Calculations on ordered LiCl0.8Br0.2 (I4/mmm) (8 GPa) with GGA-PBEsol yield a hole effective mass (harmonic mean over directions) of 0.794 m₀.